Ru(0001) (bare) versus SiOCH, represented by methylated amorphous SiO$_2$ with 2.8 Si–CH$_3$ and 1.4 OH per nm², initial uptake of tricarbonyl(trimethylenemethane)ruthenium after the inhibitor aniline (100 Pa; a layer with a one-molecule gap in each cell wherever it stays), 10 Pa precursor partial pressure
functional: transition-state theory on optB88-vdW//r2SCAN+rVV10 (no better than guessing on published processes)
remark: r2SCAN+rVV10 missed its lab check on sticking probabilities; first steps on ideal surfaces, not a film's selectivity; one patch of a glass that a learned potential made; the limits are for a further step that takes 1 s or no time; the slab may have a lower form; this approach missed its lab check on selectivity; uptake on Ru(0001) may be too high; uptake on SiOCH is rough
lower limit of log10 r$_{uptake}$(Ru(0001)) − log10 r$_{uptake}$(SiOCH) at 250 °C: 7.5
lower limit of log10 r$_{uptake}$(Ru(0001)) − log10 r$_{uptake}$(SiOCH) at 350 °C: 7.0
upper bound for the uptake rate on Ru(0001) relative to that on SiOCH, as log10, at 250 °C: 9.1
upper bound for the uptake rate on Ru(0001) relative to that on SiOCH, as log10, at 350 °C: 10.5